Computed values

scalar-relativistic MP2 run on isolated Sb⁰–Lu⁰ atom pair, lowest-energy state found, with respect to the isolated atoms (remark: not checked against measurements) finished: E_int at R = 1.8 Å = 8.676 eV, E_int at R = 2 Å = 2.116 eV, E_int at R = 2.2 Å = -0.989 eV, E_int at R = 2.4 Å = -2.204 eV
HSE06+rVV10 on r²SCAN+rVV10 geometries run on one Fe atom on substrate-free monolayer 1H-WS2 with a W-centred vacancy including three of its first-shell S atoms (cut from the top face), binding site reached from above, in-plane periodic sheet, 77 atoms per cell excluding the adatom finished: HOMO level, with the atom-side vacuum level as zero = -5.99 eV, LUMO energy relative to the vacuum level on the atom's side = -5.41 eV
rev-vdW-DF2 run on benzaldehyde adsorbed on bare TiN(100), associative (non-dissociative) adsorption at 0.86 nm⁻² finished: d_min(O_ads-Ti_surf) = 1.97 angstrom
HSE06-D3//r²SCAN+rVV10 run on HCl on defective single-layer MoS2 (unsupported), with 1 in 16 S sites of the top S layer vacant, associative (non-dissociative) adsorption at 0.72 nm⁻² (remark: not checked against measurements) finished: E_ads (negative for stable adsorption) = -0.33 eV